Task: estimate the LAK on r2SCAN geometries result for an O atom (bonded to 2 Ga and 1 Zn; 3.62 Å from the defect) at interstitial H (charge -1; as H on metal; nearest metals In at 1.7 Å, Ga at 2.5 Å, Ga at 2.6 Å, Ga at 3.3 Å and Ga at 3.3 Å) in a-InGaZnO (In:Ga:Zn = 2:2:1) (remark: such values missed their lab check; a learned potential made the glass; the structure isn't a minimum in HSE06; usually not the lowest form at this charge).
Answer: quadrupole coupling C_Q of ¹⁷O 5.25 MHz

Q: What does transition-state theory on rev-vdW-DF2//r2SCAN+rVV10 give for the reaction O-H* + MoCl5 → O-MoCl4* + HCl at a full inhibitor layer of methanethiol (bound by MeSH + OH* → CH3S* + H2O; 4.5 per nm²) on amorphous Al2O3 with 7.2 OH per 100 Å² of surface (at a gas pressure of 10 Pa, in a 1.11 nm² simulation cell) (remark: not checked against measurements; one patch of a glass that a learned potential made; the slab has a lower form; with estimated vibrations)?
A: The log10 of the net rate per site in s⁻¹, ignoring competing reactions (250 °C) is -9.5, the log10 of the net rate per site in s⁻¹, ignoring competing reactions (400 °C) is -7.9 and the log10 of the net rate per site in s⁻¹, ignoring competing reactions (550 °C) is -6.9.